First-principles data

beta-MnO₂
functional: GGA-PBEsol
remark: not the ground state
lattice constant a: 4.414 Å
c: 2.859 Å
crystallographic density D_x: 5.184 g/cm^3
⟨d_NN⟩: 1.878 Å
experimental value: a = 4.4, c = 2.87 Å (pyrolusite), density = 5.08 g/cm³ (pyrolusite)

SnPt2Sb2Te6 in R3m, -2% biaxial strain in the (0001) plane
functional: rev-vdW-DF2
lattice constant a: 4.080 Å
c: 62.54 Å
crystallographic density D_x: 8.387 g/cm^3
⟨d_NN⟩: 2.908 Å
shortest bond length from Te to its first coordination sphere: 2.679 Å
maximum distance from Te to its first-shell neighbors: 3.326 Å

SnSi7C8 in Pm
functional: r²SCAN
lattice constant a: 5.443 Å
lattice parameter b: 3.135 Å
c: 10.30 Å
crystallographic density D_x: 3.887 g/cm^3
⟨d_NN⟩: 1.893 Å
β angle of the conventional unit cell: 90.01 °

WMoSe4 in P-3m1
functional: PBE+D3(BJ)
lattice constant a: 3.279 Å
c: 25.51 Å
crystallographic density D_x: 8.325 g/cm^3
⟨d_NN⟩: 2.532 Å
shortest bond length from W to its first coordination sphere: 2.536 Å
maximum distance from W to its first-shell neighbors: 2.536 Å

Lu₂FeAl₃ in R3̄m
functional: GGA-PBE
lattice constant a: 5.443 Å
c: 12.88 Å
crystallographic density D_x: 7.337 g/cm^3
⟨d_NN⟩: 2.805 Å

TaW₄C₅ in P6̄m2, (0001) in-plane biaxial strain of +4.5%
functional: GGA-PBEsol
lattice constant a: 3.053 Å
c: 13.99 Å
crystallographic density D_x: 14.36 g/cm^3
⟨d_NN⟩: 2.237 Å
shortest bond length from W to its first coordination sphere: 2.216 Å
maximum distance from W to its first-shell neighbors: 2.254 Å

ordered W₀.₅Mo₀.₅Co₃ in P6̄m2, pressurized to 10 GPa
functional: GGA-PBE
lattice constant a: 5.044 Å
c: 4.042 Å
crystallographic density D_x: 11.81 g/cm^3
⟨d_NN⟩: 2.466 Å
shortest bond length from W to its first coordination sphere: 2.518 Å
maximum distance from W to its first-shell neighbors: 2.522 Å

Ag₂CuSn in Pmm2, +1% [001] uniaxial strain
functional: r²SCAN
lattice constant a: 4.609 Å
lattice parameter b: 5.981 Å
c: 5.045 Å
crystallographic density D_x: 9.506 g/cm^3
⟨d_NN⟩: 2.843 Å
shortest bond length from Cu to its first coordination sphere: 2.831 Å

InB₅N₄P₂ in Amm2, pressurized to 4.5 GPa
functional: PBE+D3(BJ)
lattice constant a: 6.018 Å
lattice parameter b: 2.818 Å
c: 15.50 Å
crystallographic density D_x: 3.624 g/cm^3
⟨d_NN⟩: 1.577 Å
In-site bond length averaged over the 3 nearest neighbours: 2.037 Å

LiCo₃C in Pm3̄m, FM
functional: GGA-PBE
lattice constant a: 3.734 Å
crystallographic density D_x: 6.245 g/cm^3
⟨d_NN⟩: 2.022 Å

CaCuV₄O₁₂ in P1̄, (001) in-plane biaxial strain of -0.75%
functional: GGA-PBE
lattice constant a: 5.385 Å
lattice parameter b: 6.957 Å
c: 7.267 Å
crystallographic density D_x: 3.343 g/cm^3
⟨d_NN⟩: 1.762 Å
shortest bond length from O to its first coordination sphere: 1.634 Å

Co₃Sn₃Si in Cm
functional: r²SCAN
lattice constant a: 12.18 Å
lattice parameter b: 3.798 Å
c: 5.384 Å
crystallographic density D_x: 8.011 g/cm^3
⟨d_NN⟩: 2.397 Å
β angle of the conventional unit cell: 111.0 °

Ta₃Mn₂B in P4₁32
functional: GGA-PBE
lattice constant a: 7.084 Å

Lu₃Mn₃Ga₂Si in P6̄
functional: GGA-PBEsol
lattice constant a: 6.673 Å
c: 4.018 Å
crystallographic density D_x: 9.186 g/cm^3
⟨d_NN⟩: 2.647 Å
shortest bond length from Lu to its first coordination sphere: 2.816 Å
maximum distance from Lu to its first-shell neighbors: 3.484 Å

Ta3Ge4Si2 in C222, -1% uniaxial strain along [001]
functional: r²SCAN
lattice constant a: 4.920 Å
lattice parameter b: 8.521 Å
c: 6.613 Å
crystallographic density D_x: 10.66 g/cm^3
⟨d_NN⟩: 2.585 Å
shortest bond length from Ta to its first coordination sphere: 2.604 Å

WMoO6 in Amm2, +1.5% uniaxial strain along [010]
functional: GGA-PBE
lattice constant a: 7.427 Å
lattice parameter b: 5.643 Å
c: 5.568 Å
crystallographic density D_x: 5.348 g/cm^3
⟨d_NN⟩: 1.798 Å
shortest bond length from Mo to its first coordination sphere: 1.739 Å

ZrNbCN in R3m
functional: GGA-PBEsol
lattice constant a: 3.185 Å
c: 15.67 Å
crystallographic density D_x: 7.604 g/cm^3
⟨d_NN⟩: 2.233 Å
shortest bond length from Nb to its first coordination sphere: 2.204 Å
maximum distance from Nb to its first-shell neighbors: 2.253 Å

4H-ZnS in P63mc
functional: GGA-PBEsol
lattice constant a: 3.787 Å
c: 12.40 Å
crystallographic density D_x: 4.204 g/cm^3
⟨d_NN⟩: 2.320 Å
shortest bond length from Zn to its first coordination sphere: 2.319 Å
maximum distance from Zn to its first-shell neighbors: 2.325 Å
experimental value: a = 3.814, c = 12.46 Å (4H); ZnS (phase not stated): density = 4.08 g/cm³ (CVD material)

ordered Al₀.₇₅In₀.₂₅ in I4/mmm
functional: GGA-PBEsol
lattice constant a: 4.231 Å
c: 8.328 Å
crystallographic density D_x: 4.361 g/cm^3
⟨d_NN⟩: 2.968 Å
shortest bond length from Al to its first coordination sphere: 2.968 Å
maximum distance from Al to its first-shell neighbors: 2.992 Å

NbWV2O8 in Cmm2, +2.4% biaxial strain in the (100) plane
functional: GGA-PBEsol
lattice constant a: 6.543 Å
lattice parameter b: 6.850 Å
c: 5.855 Å
crystallographic density D_x: 6.412 g/cm^3
⟨d_NN⟩: 1.944 Å
shortest bond length from V to its first coordination sphere: 1.904 Å

ZrPtSe4 in P2/m
functional: PBE+D3(BJ)
lattice constant a: 5.889 Å
lattice parameter b: 3.758 Å
c: 6.024 Å
crystallographic density D_x: 7.512 g/cm^3
⟨d_NN⟩: 2.584 Å
β angle of the conventional unit cell: 93.20 °

ordered GeSe₀.₇₅Te₀.₂₅ in Pm, (001) in-plane biaxial strain of -1.2%
functional: r²SCAN+rVV10
lattice constant a: 4.528 Å
lattice parameter b: 3.845 Å
c: 11.28 Å
crystallographic density D_x: 5.541 g/cm^3
⟨d_NN⟩: 2.568 Å
shortest bond length from Te to its first coordination sphere: 2.708 Å

W3MoS8 in Imm2
functional: PBE+D3(BJ)
lattice constant a: 3.153 Å
lattice parameter b: 24.22 Å
c: 5.461 Å
crystallographic density D_x: 7.198 g/cm^3
⟨d_NN⟩: 2.404 Å
shortest bond length from S to its first coordination sphere: 2.399 Å

In3AlAs4 in R3m, -0.75% biaxial strain in the (0001) plane
functional: GGA-PBE
lattice constant a: 4.262 Å
c: 42.30 Å
crystallographic density D_x: 5.024 g/cm^3
⟨d_NN⟩: 2.590 Å
shortest bond length from As to its first coordination sphere: 2.477 Å
maximum distance from As to its first-shell neighbors: 2.687 Å

TiMo3Se4Te4 in Pm, +2.4% biaxial strain in the (001) plane
functional: rev-vdW-DF2
lattice constant a: 6.330 Å
lattice parameter b: 3.519 Å
c: 13.06 Å
crystallographic density D_x: 6.719 g/cm^3
⟨d_NN⟩: 2.625 Å
shortest bond length from Ti to its first coordination sphere: 2.533 Å

NbW₂MoSe₈ in P6̄m2, (0001) in-plane biaxial strain of -3%
functional: PBE+D3(BJ)
lattice constant a: 3.215 Å
c: 25.71 Å
crystallographic density D_x: 8.574 g/cm^3
⟨d_NN⟩: 2.531 Å
shortest bond length from Se to its first coordination sphere: 2.516 Å
maximum distance from Se to its first-shell neighbors: 2.559 Å

beta-Ge3N4 in P63/m, -1.5% uniaxial strain along [1-100]
functional: GGA-PBEsol
lattice constant a: 7.975 Å
c: 3.088 Å
crystallographic density D_x: 5.290 g/cm^3
⟨d_NN⟩: 1.832 Å
shortest bond length from N to its first coordination sphere: 1.827 Å
maximum distance from N to its first-shell neighbors: 1.847 Å
experimental value: unstrained Ge3N4 (rhombohedral, R-3): density = 5.25 g/cm³ (pycnometry); unstrained Ge3N4 (β, P63/m): a = 8.032, c = 3.078 Å

CoZrP₂ in P4/nmm, +1% [001] uniaxial strain
functional: GGA-PBE
lattice constant a: 3.587 Å
c: 9.002 Å
crystallographic density D_x: 6.082 g/cm^3
⟨d_NN⟩: 2.442 Å
shortest bond length from P to its first coordination sphere: 2.241 Å
maximum distance from P to its first-shell neighbors: 2.749 Å

La₄FeCuO₈ in Cmmm, (010) in-plane biaxial strain of +1.6%
functional: GGA-PBEsol
lattice constant a: 5.706 Å
lattice parameter b: 12.37 Å
c: 5.707 Å
crystallographic density D_x: 6.622 g/cm^3
⟨d_NN⟩: 2.183 Å
shortest bond length from Fe to its first coordination sphere: 1.897 Å

Hf₂ZrNbO₈ in Pmm2, (001) in-plane biaxial strain of +1.6%
functional: GGA-PBEsol
lattice constant a: 3.619 Å
lattice parameter b: 7.235 Å
c: 5.066 Å
crystallographic density D_x: 8.377 g/cm^3
⟨d_NN⟩: 2.071 Å
shortest bond length from Nb to its first coordination sphere: 2.048 Å

BeZn₃S₄ in P3m1, (112̄0) in-plane biaxial strain of +1%
functional: r²SCAN
lattice constant a: 3.735 Å
c: 12.38 Å
crystallographic density D_x: 3.735 g/cm^3
⟨d_NN⟩: 2.255 Å
shortest bond length from Be to its first coordination sphere: 2.116 Å
maximum distance from Be to its first-shell neighbors: 2.262 Å

Li₂NbVF₆ in R3
functional: GGA-PBEsol
remark: doubtful
lattice constant a: 4.992 Å
c: 14.21 Å
crystallographic density D_x: 4.412 g/cm^3
⟨d_NN⟩: 1.986 Å
shortest bond length from Li to its first coordination sphere: 1.940 Å
maximum distance from Li to its first-shell neighbors: 2.096 Å